DFT results

Task: estimate the r2SCAN+SOC result for the (100) facet of TaVC2 (C2/m, no. 12) (slab thickness = 12.9 Å) (remark: doubtful: it includes the strain energy of another functional's geometry).
Answer: surface energy σ 1.48 J/m²

Task: estimate the WC result for FeNb2TaZr2 (C2/m, no. 12) (remark: doubtful: it includes the strain energy of another functional's geometry).
Answer: formation energy from the elements -0.09 eV atom⁻¹

Task: estimate the PET-OMAD-S (machine-learned potential) result for a neutral missing Mo atom (next to 1 Mo and 11 Pd) in Pd13Mo3 (Amm2, no. 38) (32-atom host supercell, Mo-rich regime).
Answer: formation energy E_f 1.54 eV

Q: What does LDA give for Zn4CoZr (Pmma, no. 51) (remark: doubtful: it includes the strain energy of another functional's geometry)?
A: The formation energy from the elements is -0.23 eV atom⁻¹.

Q: What does r2SCAN give for the (010) surface of LaCo2Zn5 (Immm) (3.6 Å film) (remark: doubtful)?
A: The average DOS within approximately ±0.2 eV of the Fermi level is 0.658 states/eV per atom.

Q: What does HSE06 give for Rh2B (Pnnm, no. 58)?
A: The theoretical energy band gap is 0.00 eV.

Q: What does r2SCAN give for a neutral Mg interstitial in Mg2YSnN (P4/mmm) (30-atom cell, from the pure elements)?
A: The formation energy E_f is 3.46 eV.

Q: What does PBEsol give for LaAlTa2O8 (Cm)?
A: The G_VRH is 54.87 GPa, the E_VRH is 140.6 GPa and the Poisson's ratio (Hill) is 0.281.

Q: What does HSE06 give for a neutral Ga vacancy (site 4 of 6) in Ga6Al2N5P3 (Pm) (32-atom cell, from the pure elements) (remark: doubtful: it includes the strain energy of another functional's geometry)?
A: The formation energy E_f is 3.56 eV.

Q: What does SevenNet-l3i5 (machine-learned potential) give for Mn incorporated on the Cr sublattice (8-fold site) in Cr5Ge3C (P63/mcm, no. 193) (1/20 substitution)?
A: The ΔE_sub is -0.19 eV.

Q: What does r2SCAN give for Au2Ni4Si7 (C2/m, no. 12)?
A: The average DOS within approximately ±0.4 eV of the Fermi level is 0.175 states/eV per atom.

Q: What does r2SCAN give for ZrTiSeTe3 (P1, no. 1)?
A: The average DOS within approximately ±0.4 eV of the Fermi level is 0.325 states/eV per atom.

Q: What does LDA give for a neutral missing In atom (next to 4 Ag and 4 In) in In3Ag8Sr3 (C2/m, no. 12) (28-site supercell)?
A: The average DOS within approximately ±0.4 eV of the Fermi level is 0.441 states/eV per atom.

Q: What does SevenNet-0 (machine-learned potential) give for the (111) facet of vacancy-ordered double perovskite cesium hexabromotellurate (Fm-3m, no. 225) (slab thickness = 12.6 Å)?
A: The surface energy σ is 0.03 J/m².

Q: What does HSE06 give for a (001) film of TiTaSn (about 7 Å thick, with Sb for the outermost Sn)?
A: The theoretical energy band gap is 0.00 eV.

Task: estimate the HSE06 result for Sn incorporated on the Al sublattice (11-fold site) in delta-Ni2Al3 (1/18 substitution).
Answer: average DOS within approximately ±0.4 eV of the Fermi level 0.210 states/eV per atom

Q: What does r2SCAN give for Zn incorporated on the Ru sublattice in Heusler AlRu2Nb (1/16 substitution)?
A: The cell length a is 6.160 angstrom, the doped-site bond distance d_avg, averaged over the 8 nearest neighbours is 2.678 angstrom and the per-atom volume change ΔV/V_0 is 0.285 %.

Task: estimate the HISS+SOC result for Cd incorporated on the Zn sublattice (site 2 of 2) in ordered Hg0.25Zn0.75Se (Pmn21, no. 31) (Cd doping level: 8.33%).
Answer: theoretical largest energy gap near the Fermi level 1.899 eV and theoretical energy gap between occupied and unoccupied states 1.899 eV

Task: estimate the HSE06 result for neutral interstitial F in NiRb2F5 (P4/mmm, no. 123) (32-site supercell).
Answer: theoretical largest energy gap near the Fermi level 2.484 eV, theoretical energy gap between occupied and unoccupied states 0.000 eV, total magnetic moment per cell 3 Bohr magnetons and maximum atom-resolved spin moment 0.879 Bohr magnetons

Task: estimate the PET-MAD-S 1.6 (machine-learned potential) result for the (110) facet of AlZn4Au5 (P4/mmm, no. 123) (slab thickness = 8.9 Å).
Answer: surface energy σ 0.82 J/m²

Task: estimate the r2SCAN+D3(BJ) result for Hf2PSe2 (C2/m, no. 12).
Answer: average DOS within approximately ±0.4 eV of the Fermi level 0.266 states/eV per atom

Task: estimate the r2SCAN result for a neutral In vacancy (site 1 of 3) in In3Al3P4As2 (P3m1) (36-atom cell, from the pure elements).
Answer: formation energy E_f 4.62 eV

Q: What does HSE06 give for a neutral Hf-on-Al antisite in HfFe4Al (F-43m) (24-atom cell, from the pure elements) (remark: doubtful: it includes the strain energy of another functional's geometry)?
A: The formation energy E_f is 0.21 eV.

Q: What does PBEsol+SOC give for the (11-20) facet of CoFe5 (P-3m1, no. 164) (slab thickness = 4.0 Å)?
A: The workfunction is 4.86 eV.

Task: estimate the r2SCAN+D3(BJ) result for Te incorporated on the Ta sublattice in orthorhombic lanthanum tantalate (1/4 substitution).
Answer: total magnetic moment per cell 1 Bohr magnetons and maximum atom-resolved spin moment 0.182 Bohr magnetons

Q: What does HSE06 give for the (010) facet of WSrBa2O6 (C2/m, no. 12) (slab thickness = 12.0 Å)?
A: The theoretical minimum direct band gap is 3.881 eV.

Q: What does LDA give for neutral interstitial Sn in Sn4TaTi (I4/mcm, no. 140) (relative to the pure elements, supercell of 24 atoms) (remark: doubtful: it includes the strain energy of another functional's geometry)?
A: The formation energy E_f is 1.18 eV.

Q: What does PBEsol give for Ga2Zn2Au5 (C2/m, no. 12)?
A: The smallest interatomic separation is 2.576 angstrom.

Task: estimate the MS1 result for Ba2SrRu3O9 (R-3m) (remark: doubtful: it includes the strain energy of another functional's geometry).
Answer: formation energy from the elements -1.89 eV atom⁻¹

Q: What does OFR2 give for the (010) surface of Co6GaAl5 (Cmmm) (12.0 Å film) (remark: doubtful: it includes the strain energy of another functional's geometry)?
A: The surface energy σ is 2.32 J/m².

Q: What does HSE06 give for a slab cut parallel to the (001) plane of CrW (thickness: approx. 12 Å)?
A: The workfunction is 4.33 eV.

Q: What does PBEsol give for a neutral missing Cu atom in Cu4PdTa (F-43m, no. 216) (relative to the pure elements, supercell of 24 atoms)?
A: The formation energy E_f is 1.00 eV.